Simulation summary

We ran rev-vdW-DF2 on the band of the rock of CH3 bonded to C (mixed with the C-C stretch of CH2 bonded to C and Si; wag of CH2 bonded to C and Si; one mode per cell) at the reacting site after the step O-H* + Si(nPr)Cl3 → O-Si(nPr)Cl2* + HCl on OH-terminated amorphous SiO$_2$ (4.1 OH nm⁻²) (1.5 nm² surface cell) (remark: such values missed their lab check in r2SCAN+rVV10; one small patch, and a learned potential made the glass; the product may have lower forms) and found that its harmonic wavenumber is 1051 cm-1.